Calculated properties

1. Li2CuPb in F-43m: linear response in PBEsol λ_ep 0.36
2. cubic CdPo in Fm-3m: linear response in PBEsol λ_ep 1.14
3. AuCu3-type ThSn3 in Pm-3m: linear response in r2SCAN λ_ep 0.76
4. rhombohedral Mo2NH in R-3m: linear response in PBEsol λ_ep 0.72
5. cubic Li2IrGe in F-43m: linear response in PBEsol λ_ep 0.43
6. hexagonal Li2CdB2 in P-6m2: linear response in r2SCAN λ_ep 0.57
7. Rh2AgSn in Fm-3m: linear response in PBEsol λ_ep 0.10
8. cubic IrPdBe2 in Fm-3m: linear response in PBEsol λ_ep 0.15
9. tetragonal Hf2PdH2 in I4/mmm: linear response in PBEsol λ_ep 0.85
10. ZrBH in R-3m: linear response in PBEsol λ_ep 0.14
11. cubic ordered LiMg0.5Zn0.5 in F-43m: linear response in PBEsol λ_ep 0.42
12. tetragonal Ti2NbH2 in I4/mmm: linear response in PBEsol λ_ep 0.88
13. cubic NaInSn6 in Fm-3m: linear response in PBEsol λ_ep 1.35
14. PaGa3 in Pm-3m: linear response in PBEsol λ_ep 0.35
15. rhombohedral InP3 in R-3m: linear response in PBEsol λ_ep 0.24
16. trigonal Re3B2 in P-3m1: linear response in PBEsol λ_ep 0.69
17. hexagonal CaBeGe in P-6m2: linear response in PBEsol λ_ep 0.40
18. Sc2IrIn in P4/mmm: linear response in PBEsol λ_ep 0.32
19. orthorhombic Sr2GaGe in Amm2: linear response in PBEsol λ_ep 0.27
20. Li2CuAl in F-43m: linear response in PBEsol λ_ep 0.34
21. LiPtAl2 in Fm-3m: linear response in PBEsol λ_ep 0.30
22. cubic ZrRuBi in F-43m: linear response in PBEsol λ_ep 0.77
23. cubic ReAl4 in Im-3m: linear response in PBEsol λ_ep 0.80
24. PtCuSi in Pnma: linear response in r2SCAN λ_ep 0.46